## 3C-silicon carbide, barium-on-carbon substitution, charge +4, no free-carrier scattering, 1e20 defects/cm³
r2SCAN + T-matrix and Boltzmann transport results
remark: this method missed its lab check on dopants that give free carriers
lattice thermal conductivity at 300 K (with only the defect's mass change): 185 W/(m K)

## single Ta atom on freestanding pristine monolayer GaSe
HSE06+rVV10 on r2SCAN+rVV10 geometries results
remark: not checked against measurements; a trap on the path costs more to leave; the highest hop lies on one face, not in the crossing
barrier to pass through the sheet from where it lands: 0.06 eV